Simulation summary

first transition state in the aqueous cleavage of the Si-Si bond of Si(OH)3-SiH3 (a cluster model of silicon) by OH⁻, 2 further explicit waters, etchant at 1 mol/L, associative path; at this point: Si-O forms and H transfer by B3LYP-D4/C-PCM => interatomic distance r(Si-Si) for the bond to the departing group 2.335 Å, magnitude of the unstable-mode frequency 170 cm^-1, bond-forming Si–O distance 2.358 Å, ∠(incoming group···central atom–leaving group) 78 °
first intermediate in the aqueous cleavage of the Si-Si bond of SiH2(SiH3)-SiH3 (a cluster model of silicon) by OH⁻, 3 further explicit waters, etchant at 1 mol/L, associative path; at this point: adduct by B3LYP-D4/C-PCM => interatomic distance r(Si-Si) for the bond to the departing group 2.349 Å, new Si–O bond length 1.909 Å, angle of the new bond relative to the bond to the leaving group 95 °